## single Ir adatom at a densely packed step edge of Mo(110)
r2SCAN+rVV10 results
remark: this method missed its lab check on metal adatoms; the slab's magnetism may be an artefact
step-foot adsorption energy, E<sub>ads</sub> = E(slab+atom) − E(slab) − E(atom): -7.765 eV

## homoepitaxial Ru adatom at the A step of Ru(0001) (square microfacet, In in every third edge site)
RPBE results
remark: the same calculation in r2SCAN+rVV10 missed its lab check on metal adatoms; the adatom is metastable, as it's lower once it enters or rearranges the surface; the added element's arrangement is assumed
step-foot adsorption energy, E<sub>ads</sub> = E(slab+atom) − E(slab) − E(atom): -5.705 eV

## single Cu adatom at a densely packed step edge of Ir(100)
PBEsol results
remark: the same calculation in r2SCAN+rVV10 missed its lab check on metal adatoms
step-foot adsorption energy, E<sub>ads</sub> = E(slab+atom) − E(slab) − E(atom): -4.592 eV

## homoepitaxial Cu adatom at a close-packed step of Cu(100), Si solute atoms sitting in every other site of the step edge
RPBE results
remark: the same calculation in r2SCAN+rVV10 missed its lab check on metal adatoms; the added element's arrangement is assumed
step-foot adsorption energy, E<sub>ads</sub> = E(slab+atom) − E(slab) − E(atom): -2.784 eV

## a single Rh adatom at a close-packed step of Rh(100)
RPBE results
remark: the same calculation in r2SCAN+rVV10 missed its lab check on metal adatoms
step-foot adsorption energy, E<sub>ads</sub> = E(slab+atom) − E(slab) − E(atom): -4.719 eV

## adsorbed Co monomer at a type-B step (triangular microfacet) on Al(111)
r2SCAN+rVV10 results
remark: this method missed its lab check on metal adatoms; the adatom is metastable, as it's lower once it enters or rearranges the surface
step-foot adsorption energy, E<sub>ads</sub> = E(slab+atom) − E(slab) − E(atom): -4.320 eV